Computed values

* Mg-Zr-Au compound MgZrAu in P63/mmc, hexagonal: r2SCAN meta-GGA N(EF) 0.58 per eV per atom
* europium germanide Eu5Ge3 in I4/mcm, tetragonal: r2SCAN meta-GGA N(EF) 0.96 per eV per atom